[rev-vdW-DF2] reaction Cu(hfac)(vtms)(g) + 7 (CH3)2NNH2(g) → Cu(s) + vtms(g) + 7 CH3NCH2(g) + 3 HCN(g) + 2 CO(g) + 13/2 H2(g) + 2 N2(g) + 6 HF(g), hfac: hexafluoroacetylacetonate, vtms: vinyltrimethylsilane, SiC5H12 (remark: this method missed its lab check, putting depositions too far uphill): electronic reaction energy ΔE_r = 6.73 eV, Gibbs free energy change at 200 °C for gaseous reactants and products each at 1 bar = -9.99 eV, Gibbs free energy change at 300 °C for gaseous reactants and products each at 1 bar = -12.90 eV, Gibbs free energy change at 400 °C for gaseous reactants and products each at 1 bar = -15.84 eV
[HSE06 ΔSCF on r2SCAN+rVV10 geometries] bixbyite (Ia-3) In2O3 with a hydroxylated (111) face carrying bridging OH at an areal density of 3.4 nm⁻², C atom (in C9H21O3Ti; bonded to H, O and 2 C; one of 3 alike) of the adsorbed product of the step O-H* + Ti(OiPr)4 → O-Ti(OiPr)3* + iPrOH, at a coverage of 0.56/nm² (remark: its lab check passed, but had no case like this; the product may have lower forms): BE(C 1s) relative to E_vac of the surface prior to adsorption (single-line experimental calibration) = 290.91 eV
[r2SCAN-D4//ωB97X-D3(BJ)] gaseous CrI2, name: chromium diiodide (remark: not checked against measurements; this method's vertical and adiabatic electronic energies are in an impossible order, so at least one is poor): vertical ionization energy = 8.43 eV, adiabatic ionization energy (rearranged cation) = 8.90 eV
[r2SCAN] gallium(III) arsenide, V_As-H_i pair, total magnetization (μB): 1 for q = -1, 0 for q = -2 (remark: one charge is never the lowest (negative U); the same atoms are lower as another defect; one vibration describes it poorly; such values missed their lab check): 1D effective phonon energy ħΩ, charge -1, -1/-2 CCD = 9 meV, Huang–Rhys S of the final charge state -2 after a vertical transition at the geometry of charge state -1 = 57, 1D effective phonon energy ħΩ, charge -2, -1/-2 CCD = 12 meV
[harmonic transition-state theory on rev-vdW-DF2] surface reaction WO2Cl2(ad) → WOCl2(ad) + O(ad) on the Si termination of tetragonal WSi2(112) in the presence of preadsorbed Si (14.5 atoms per nm²), cell cross-section 1.24 nm^2 (remark: this method missed its lab check on clean surfaces' barriers; the surface itself rearranges; the saddle has no imaginary mode on a rigid slab; the search may have missed a lower arrangement of the layer; the saddle is mainly another motion than the bond's breaking; may be too fast, as any rise to the separated fragments isn't counted): log10 of the rate constant of the forward reaction in s⁻¹ at 200 °C = 4.0, log10 of the rate constant of the forward reaction in s⁻¹ at 300 °C = 5.4, log10 of the rate constant of the forward reaction in s⁻¹ at 400 °C = 6.4
[rev-vdW-DF2] p(2×2) buckled-dimer reconstruction of clean Ge(100), band of the Hf-N stretch of N bonded to two C, Ge and Hf (mixed with the skeletal bend at N bonded to two C, Ge and Hf; skeletal bend at Ge bonded to three Ge and N; one mode per cell) at the reacting site after the step Hf(NMe2)4 → Hf(NMe2)3* + NMe2*, supercell cross-section 1.3 nm² (remark: the product may have lower forms): average length of the stretching bonds = 2.230 Å
[LDA on r2SCAN+rVV10 geometries] shorted metal-ferroelectric-metal structure of Pca2_1 Hf0.5Zr0.5O2(001) with Ti-terminated TiN(111) as top and bottom electrodes, 8 cation planes thick, ordered alloy, rock-salt TiN strained to fit the film, single domain, polarization counted from cubic fluorite, with Sn in place of all the outermost cations at its top interface (remark: not checked against measurements; an interface reacted): difference in average electron barrier height of the two interfaces (polarization up minus down) = -0.22 eV, energy per unit area for upward polarization relative to downward = -0.95 J/m^2
[HSE06 on r2SCAN geometries] amorphous Ga-Zn-O with Ga:Zn = 1:1, Ga atom (bonded to 5 O; 3.46 Å from the defect) at an O vacancy (charge 0; the missing O was bonded to 2 Ga and 1 Zn; nearest metals Ga at 1.2 Å, Ga at 1.7 Å, Zn at 2.7 Å, Ga at 3.1 Å and Zn at 3.3 Å) (remark: such values missed their lab check; a learned potential made the glass): ⁷¹Ga quadrupole coupling C_Q (eQV_zz/h) = 10.3 MHz